r2SCAN predicts that the (100) surface of BaMgPt2O6 (space group Pnma) has a γ_surf of 0.94 J/m^2.
rev-vdW-DF2 gives NF3 (space group Fd-3) a volume of 18.4 Å³ per atom.
r2SCAN+rVV10 predicts that a (010) slab of SnHfS3 (space group Cmc21) has a valence band maximum below the vacuum level of 5.35 eV.
r2SCAN+rVV10 with independent particles and HSE06's gap, at 589 nm gives DySBr (space group Pmmn) (remark: 4f levels left out) a refractive-index anisotropy Δn at 589 nm (when below the direct energy gap) of 0.153 and a refractive index at 589 nm (for photon energies below the direct gap) of 2.21.
Boltzmann equation in the hybrid HSE06 predicts that CaCo6O12 (space group P-1) (temperature: 300) has an average fractional linewidth Γ/ω at room temperature from the HSE06 phonon BTE of 0.57 %.
r2SCAN+U predicts that CrFeO3 (space group R3c) has a calculated Kane energy EP of the lowest direct interband transition of 0.04 eV, a calculated offset of the absorption edge above Eg of 0.05 eV, a birefringence at 589 nm of 0.039 and a 589 nm refractive index of 2.78.
PBEsol, with the gap widened to HSE06's gives GaAlSb2 (space group I-42d) (carriers: electrons) a high-frequency dielectric constant with the band gap corrected to the HSE06 value of 12.0 and a static dielectric constant ε0 with a scissor correction to the HSE06 gap of 13.3.
r2SCAN predicts that Rh2Co4O9 (space group P-3c1) has a shear modulus G of 146 GPa and a Young's modulus E of 371 GPa.
r2SCAN gives ScCuPbS3 (space group Cmcm) a calculated density of 5.71 g cm⁻³, an E_compound − E_competing phases of -1 meV atom⁻¹ and a cohesive energy per atom of 4.47 eV atom⁻¹.
r2SCAN gives Li2CN2 (space group R-3) a compression modulus of 32 GPa.
G0W0@r2SCAN predicts that Ta2CN (space group P63/mmc) has a hot-electron lifetime at 2 eV (G0W0) of 12.8 fs, an electron λ_inel (2 eV, G₀W₀) of 5.7 nm, an electron λ_inel (5 eV, G₀W₀) of 0.9 nm, a G0W0 quasiparticle lifetime of holes 2 eV below the Fermi level of 4.6 fs and an inelastic scattering length of holes at 2 eV in the G0W0 approximation of 1.9 nm.
r2SCAN+rVV10 predicts that BiSr4SbTe (space group I212121) has a calculated band gap of 1.65 eV.
r2SCAN predicts that PdIBr (space group I-4) has a net magnetization of 0.00 μB/atom.
r2SCAN, from the optical spectrum predicts that TaMgN2 (space group R-3m) has a Drude plasma frequency of 5.64 eV.
r2SCAN gives VTa2N3 (space group P-62m) a calculated density of 11.63 g cm⁻³, an E_compound − E_competing phases of 46 meV atom⁻¹, a cohesive energy per atom of 7.14 eV atom⁻¹ and a N(EF) of 0.18 per eV per atom.
r2SCAN gives Sc5MgO8 (space group F-43m) a volume of 12.2 Å³ per atom.